Simulation summary

We ran MACE-MPA-0 (machine-learned potential) on θ-tantalum mononitride (P-6m2) (+2.4% biaxial strain in the (0001) plane, other dimensions held) and found that its E_strained − E_unstrained is 36.76 meV/atom and its mean in-plane stress σ∥ (positive = tensile) is 21.77 GPa.

We ran PET-OMat-S (machine-learned potential) on iridium nickel silicide (IrNi7Si8) (Cm) (+3% biaxial strain in the (001) plane) and found that its E_strained − E_unstrained is 17.36 meV/atom and its mean in-plane stress σ∥ (positive = tensile) is 7.019 GPa.

When W2MoSi6 (Fmmm) (+1.5% uniaxial strain along [001], other dimensions held) is calculated with MACE-MPA-0 (machine-learned potential), the E_strained − E_unstrained is 5.493 meV/atom and the σ (uniaxial, tension positive) is 8.558 GPa.

When high quartz (silicon dioxide) (+1.5% biaxial strain in the (0001) plane) is calculated with rigid-ion Morse (force field), the E_strained − E_unstrained is 2.899 meV/atom and the mean in-plane stress σ∥ (positive = tensile) is 2.230 GPa.

When cobalt nickel silicide (CoNiSi4) (C2/m) (+0.75% biaxial strain in the (001) plane) is calculated with SevenNet-l3i5 (machine-learned potential), the E_strained − E_unstrained is 0.656 meV/atom and the mean in-plane stress σ∥ (positive = tensile) is 1.093 GPa.

When SiSn (Pmma) (-2.4% biaxial strain in the (100) plane) is calculated with PET-MAD-S 1.6 (machine-learned potential), the E_strained − E_unstrained is 11.24 meV/atom and the mean in-plane stress σ∥ (positive = tensile) is -2.821 GPa.

We ran PBE+D3(BJ) on LuIn2Ga intermetallic (P4/mmm) (+1.6% uniaxial strain along [100]) (remark: doubtful) and found that its E_strained − E_unstrained is 0.975 meV/atom.

When strontium hafnium ruthenium oxide (Sr2HfRuO6) (C2/m) (+4.5% biaxial strain in the (001) plane, other dimensions held) is calculated with MACE-MPA-0 (machine-learned potential), the E_strained − E_unstrained is 54.48 meV/atom and the mean in-plane stress σ∥ (positive = tensile) is 13.50 GPa.

We ran PET-MAD-S 1.6 (machine-learned potential) on Y3Pt2Ga9 intermetallic (Immm) (-0.5% biaxial strain in the (100) plane) and found that its E_strained − E_unstrained is 0.500 meV/atom and its mean in-plane stress σ∥ (positive = tensile) is -0.891 GPa.

We ran BLYP on a 2D slab of As2SeS2 (+2% biaxial strain in its plane) and found that its E_strained − E_unstrained is 2.493 meV/atom and its average in-plane stress (tensile positive) is 0.301 N/m.

We ran rigid-ion Morse (force field) on strontium zirconium tin oxide (Sr2ZrSnO6) (I4/m) (-0.8% biaxial strain in the (100) plane) and found that its E_strained − E_unstrained is 1.755 meV/atom and its mean in-plane stress σ∥ (positive = tensile) is -2.590 GPa.

When Co2Pd intermetallic (P-3m1) (-0.75% uniaxial strain along [0001]) is calculated with MEAM (force field), the E_strained − E_unstrained is 0.671 meV/atom and the σ (uniaxial, tension positive) is -2.282 GPa.

When WMoO6 (Cmm2) (+0.5% uniaxial strain along [010]) is calculated with SevenNet-l3i5 (machine-learned potential), the E_strained − E_unstrained is 0.138 meV/atom and the σ (uniaxial, tension positive) is 0.587 GPa.

When ordered Sn0.125Si0.875 (P3m1) (+2% biaxial strain in the (0001) plane, other dimensions held) is calculated with GFN1-xTB (tight binding), the E_strained − E_unstrained is 9.192 meV/atom and the mean in-plane stress σ∥ (positive = tensile) is 3.097 GPa.

We ran DFT (PBEsol) on indium gallium aluminum antimonide (InGa2Al2Sb5) (Imm2) (-1% biaxial strain in the (100) plane) and found that its E_strained − E_unstrained is 2.034 meV/atom and its mean in-plane stress σ∥ (positive = tensile) is -1.054 GPa.

We ran revPBE+D3(BJ) on Se (P3121) (-2.25% biaxial strain in the (0001) plane) and found that its E_strained − E_unstrained is 2.222 meV/atom and its mean in-plane stress σ∥ (positive = tensile) is -1.101 GPa.

We ran PET-OMAD-S (machine-learned potential) on zirconium titanium nitride (ZrTi2N3) (P-3m1) (+0.75% uniaxial strain along [0001]) and found that its E_strained − E_unstrained is 0.460 meV/atom and its σ (uniaxial, tension positive) is 2.009 GPa.

When Ru3Rh2 (C2/m) (+4.5% shear strain between [001] and [010]) is calculated with SevenNet-l3i5 (machine-learned potential), the E_strained − E_unstrained is 6.072 meV/atom and the τ_shear is 3.074 GPa.

When ordered Mg0.5Zn0.5O (R-3m) (+1.6% biaxial strain in the (0001) plane) is calculated with DFT (PBEsol), the E_strained − E_unstrained is 5.026 meV/atom and the mean in-plane stress σ∥ (positive = tensile) is 5.443 GPa.

We ran MACE-MPA-0 (machine-learned potential) on Ga6SbBi5 (Pmm2) (+2.4% uniaxial strain along [100], other dimensions held) and found that its E_strained − E_unstrained is 4.199 meV/atom and its σ (uniaxial, tension positive) is 1.683 GPa.

When ordered Sc0.5Ga0.5N (R-3m) (-0.5% biaxial strain in the (10-10) plane) is calculated with PET-OMat-S (machine-learned potential), the E_strained − E_unstrained is 0.540 meV/atom and the mean in-plane stress σ∥ (positive = tensile) is -1.654 GPa.

We ran MACE-MPA-0 (machine-learned potential) on MnCoNi6 intermetallic (C2/m) (+1% biaxial strain in the (001) plane, other dimensions held) and found that its E_strained − E_unstrained is 2.962 meV/atom and its mean in-plane stress σ∥ (positive = tensile) is 4.130 GPa.

We ran CHGNet 0.3.0 (machine-learned potential) on Na2WO4 (Fd-3m) (-3% uniaxial strain along [111]) and found that its E_strained − E_unstrained is 1.895 meV/atom and its σ (uniaxial, tension positive) is -1.360 GPa.

We ran PET-OMat-S (machine-learned potential) on alpha-trisilicon tetranitride (+1.6% biaxial strain in the (10-10) plane) and found that its E_strained − E_unstrained is 7.585 meV/atom and its mean in-plane stress σ∥ (positive = tensile) is 7.050 GPa.

We ran MACE-MPA-0 (machine-learned potential) on Mo2RhPt intermetallic (Pmm2) (+1.6% biaxial strain in the (100) plane) and found that its E_strained − E_unstrained is 9.567 meV/atom and its mean in-plane stress σ∥ (positive = tensile) is 6.267 GPa.

We ran MACE-MPA-0+D3(BJ) (machine-learned potential) on WMoSSe3 (P3m1) (-0.8% uniaxial strain along [11-20]) and found that its E_strained − E_unstrained is 0.815 meV/atom and its σ (uniaxial, tension positive) is -1.673 GPa.

When scandium copper gallium oxide (ScCu2GaO4) (P-3m1) (+3% biaxial strain in the (0001) plane, other dimensions held) is calculated with MACE-MPA-0 (machine-learned potential), the E_strained − E_unstrained is 18.18 meV/atom and the mean in-plane stress σ∥ (positive = tensile) is 7.493 GPa.

We ran MACE-MPA-0 (machine-learned potential) on barium mercury zinc oxide (Ba2HgZnO4) (P2) (+3% biaxial strain in the (100) plane) and found that its E_strained − E_unstrained is 10.12 meV/atom and its mean in-plane stress σ∥ (positive = tensile) is 2.783 GPa.

We ran r2SCAN meta-GGA on Si2GeO6 (C222) (-2% biaxial strain in the (010) plane) and found that its E_strained − E_unstrained is 7.128 meV/atom and its mean in-plane stress σ∥ (positive = tensile) is -3.775 GPa.

We ran DFT-LDA on ferroelectric LN (+3% biaxial strain in the (0001) plane) and found that its E_strained − E_unstrained is 11.84 meV/atom and its mean in-plane stress σ∥ (positive = tensile) is 6.328 GPa.

We ran EAM (force field) on L12 Fe3Ni (Pm-3m) (-3.6% biaxial strain in the (111) plane) and found that its E_strained − E_unstrained is 57.26 meV/atom and its mean in-plane stress σ∥ (positive = tensile) is -28.26 GPa.

We ran optB88-vdW on tetragonal bismuthyl bromide (-0.75% uniaxial strain along [100]) and found that its E_strained − E_unstrained is 0.261 meV/atom and its σ (uniaxial, tension positive) is -0.563 GPa.